formula, space group, system, method, remark, result
La(OH)₂⁻ + OH dissociation channel of gas-phase La(OH)₃⁻, -, -, ωB97M-V//ωB97X-D3(BJ), not checked against measurements, reaction energy for dissociation at 0 K 4.86 eV
isolated slab with 8 metal-atom layers built from bulk ferroelectric Pca21 HfO₂ in the (011) orientation, -, "37 Å² surface cell with 3 O chemisorbed on each side in a peroxide configuration, polar along [001]", r²SCAN+rVV10, not checked against measurements; includes the effect of the field from its faces' net charge, "surface excess energy per unit area relative to the parent crystal and gaseous O₂ at 0 K, averaged over both sides 2.642 J/m^2; E_form from bulk monoclinic P21/c and free molecular O₂ at 0 K 810.3 meV per cation"
Ni₂CuSb, #225, r²SCAN geometry, r²SCAN, the lattice has imaginary phonons at 295 K in one or more functionals, ρλ at constant λ 7.61 ×10⁻¹⁶ Ω m²
isolated slab with 6 metal-atom layers built from bulk ferroelectric Pca21 ZrO₂ in the (100) orientation, -, "P ∥ c, 1 × (O → 2 Cl) per face, 26 Å² cell", r²SCAN+rVV10, not checked against measurements, "cation layer 1–2 spacing change vs. bulk (layer 1 at surface, avg. of both sides) -5.3 %; cation layer 2–3 spacing change vs. bulk (layer 1 at surface, avg. of both sides) -0.7 %; cation layer 3–4 spacing change vs. bulk (layer 1 at surface, avg. of both sides) -0.3 %"
Ru_2 cluster on the clean W-terminated WC(0001) surface, -, "putative global minimum, unreacted with the surface", RPBE, the same calculation in r2SCAN+rVV10 missed its lab check, "average adatom–adatom binding energy per atom of the cluster, isolated-adatom reference (positive = attractive) 0.07 eV; E_(N−1) + E1 − EN (adsorbed clusters and isolated adatom) 0.15 eV; energy per atom relative to the bulk metal 0.36 eV; average binding energy per atom of the supported cluster, free-atom reference (positive = bound) 5.61 eV"
[IrCl₆]³⁻(aq), -, "geometry: octahedral, multiplicity: 1", ωB97M-V/SMD//B3LYP-D4 with 12 explicit outer waters, -, total intrinsic atomic orbital (IAO) charge on the outer waters -0.62 e
indium gallium zinc oxide (ZnInGaO₄), #160, "Hf incorporated on the Zn sublattice (Hf_Zn), chemical potentials referenced to the elemental phases", HSE, a hybrid suits this metal reservoir poorly; not checked against measurements, defect formation energy E^f for a mid-gap Fermi level -6.61 eV; stable charge state q at midgap EF 2 e; ΔEf(q = +2) with the Fermi energy at the VBM -9.65 eV
gas-phase reaction WF6 + SiH3OSiOSiH3 → W(SiF(OSiH3)2)F5, -, "second reactant: a molecular model of a twofold Si, which is a silylene; surface modeled: silica", PBE0-D3(BJ)//ωB97X-D3(BJ), not checked against measurements, enthalpy of the singlet transition state relative to the separated reactants at 298 K -4.8 kJ/mol
beta-Si3N4, P63/m, "Ti on Si's site, charge 0, atom: N with 2 Si at 1.71 Å and 1 Ti at 1.88 Å, 1.9 Å from the defect", HSE06 ΔSCF on r²SCAN geometries, such values missed their lab check, nitrogen 1s core-electron binding energy minus its value at the same site in the defect-free lattice -0.57 eV; N 1s core-level binding energy shift relative to the average over N sites in the perfect crystal -0.88 eV
zincblende Si₀.₅Ge₀.₅, #216, "H–B complex (Hᵢ–B_Ge), an ordered alloy, charge -1, spin 1/2, about C3v symmetry, nucleus: Si with 4 Ge at 2.39 to 2.41 Å, 3.71 Å from the atom with the most spin, mean of 3 alike", r²SCAN on HSE06 geometries, this charge is never the stable one; probably depends on the cell's size, ∫(ρ↑ − ρ↓) dV over the atom's Voronoi cell 0.023 electrons
diamond cubic silicon, -, "substitutional Se dopant (Se_Si), spin magnetic moments of 1 and 0 μB in charge states +1 and 0, respectively", HSE, "from an extrapolated curve; such barriers missed their lab check, and real ones can be far lower", "electron capture barrier Eb (classical, CCD, initial charge state q = +1) 0.91 eV"
α-aluminum oxide, #167, "vacancy–Si complex (V_Al–Si_Al), lowest-energy configuration for each charge state", r²SCAN, not checked against measurements, "lowest eigenvalue of the elastic dipole tensor in charge state -2, with the Fermi level at the VBM (positive for lattice expansion) -3.8 eV; intermediate principal value of the elastic dipole tensor (positive = expansive) for charge state -2, Fermi level at the VBM 3.1 eV; largest principal value of the elastic dipole tensor in charge state -2 with the Fermi level at the VBM (positive for lattice expansion) 3.1 eV"
prereaction complex for gas-phase formation of Ru(CH₃O)Cl₃ and HCl from RuCl₄ and CH₃OH by protonolysis, -, in the singlet electronic state, ωB97X-D3(BJ), -, length of the Ru–Cl bond that is cleaved in the reaction 2.18 Å; bond order (Mayer) of the Ru–Cl bond broken on going from reactants to products 1.04; length of the H–O bond that is cleaved in the reaction 0.97 Å; bond order (Mayer) of the H–O bond broken on going from reactants to products 0.94; ruthenium–oxygen distance for the bond that the reaction forms 2.22 Å; Ru–O Mayer BO (bond made in the reaction) 0.29
dissociation step AlH₂(N(CH₃)₃)(ad) → AlH₂(ad) + N(CH₃)₃(ad) on the Al-terminated Al₃Ti(110) slab, -, -, r²SCAN+rVV10//rev-vdW-DF2, this method puts whole depositions too far uphill, ΔE of reaction with adsorbates at infinite separation 0.18 eV
"Ru(0001), with a quarter layer of O in hcp hollows (2×2)", -, "C atom (bonded to 3 H and C) of intact adsorbed EtSH, coverage 0.99 per nm²", r²SCAN ΔSCF on r²SCAN+rVV10 geometries, "its lab check passed, but had no case like this", "C 1s BE (vs. EF, one-point calibration to experiment) 284.74 eV"
"p(2×1)-O/Mo(110) (0.5 ML, threefold hollow)", -, "C atom (in C5H7O2; bonded to H and 2 C) of reacted acetylacetone (enol) (split into C5H7O2 (on Mo) and H (on Mo)), areal coverage of 0.89 per square nanometer", PBEsol ΔSCF on r²SCAN+rVV10 geometries, "its lab check passed, but had no case like this; other products may be lower", "C 1s BE (vs. EF, one-point calibration to experiment) 284.27 eV"